| compound | space group | case | functional | result | measured |
|---|---|---|---|---|---|
| GaIr4Mn(10-10) surface | P-6m2, no. 187 | - | r²SCAN | γ_surf 1.93 J m⁻² | - |
| Nb7Ge | Pm-3 | - | r²SCAN | ρ 8.46 g/cc; ΔE vs. competing phases 18 meV/atom; cohesive energy Ec 6.29 eV/atom; DOS at the Fermi level 0.90 per eV per atom | - |
| Cu2Ba2Se3 | Pnma, no. 62 | - | r²SCAN | net spin moment 0.00 Bohr magnetons per atom | - |
| Zn2PtSc3(20-21) surface | P-3m1, no. 164 | - | r²SCAN | workfunction 3.39 eV | - |
| GdBrCl | R3m, no. 160 | - | r2SCAN+rVV10 | shear modulus G 15 GPa; elastic modulus 37 GPa | - |
| AlScZn2S5 | P3m1, no. 156 | - | optB86b-vdW | ρ 3.35 g/cc | - |
| Ca2Si (dicalcium silicide) | Pbcm, no. 57 | - | r²SCAN | ρ 2.00 g/cc; ΔE vs. competing phases 68 meV/atom; cohesive energy Ec 3.43 eV/atom | Ca2Si (PbCl2 type, Pnma): density = 2.17 g/cm³ |
| CsCl-type OsHf(100) surface | - | - | r²SCAN | γ_surf 3.02 J m⁻² | - |
| MnHf3N3 | P4/nmm | - | r²SCAN | largest site-resolved magnetic moment 2.86 μ_B; volume magnetization μ0M 0.00 T; unsigned degree of spin polarisation at EF 0.00 %; magnetic energy difference ΔE = E_other − EFM (lowest-energy other order) -11 meV per magnetic atom | - |
| Bi5Sn3Sc | P3m1, no. 156 | - | r2SCAN+rVV10 | atomic volume 33.6 A^3/atom | - |
| Co4Fe3B3 | P6_3mc, no. 186 | double counting: fixed, bands: r2scan, kelvin: 600 | r2SCAN+DMFT at 600 K with a fixed double counting | share of the density of states projected onto magnetic ions at the poorer gap edge in dynamical mean-field theory (0 if there is no gap or a wide band sets it) 0.00 % | - |
| InGdO2 | C2/m, no. 12 | - | r²SCAN | atomic volume 16.3 A^3/atom | - |
| GaLaSr2S5 | P2_1/c, no. 14 | - | r²SCAN | atomic volume 24.6 A^3/atom | - |
| In5Rh2Co8Ti5 | R-3m, no. 166 | - | r²SCAN | bulk modulus B 152 GPa | - |
| ZrMg2O3 | P-4m2, no. 115 | - | r²SCAN | ρ 4.85 g/cc; ΔE vs. competing phases 59 meV/atom; cohesive energy Ec 5.83 eV/atom; DOS at the Fermi level 0.12 per eV per atom | - |
| NaPb2O4 | R-3m | - | r²SCAN | E_form -1.19 eV/atom | - |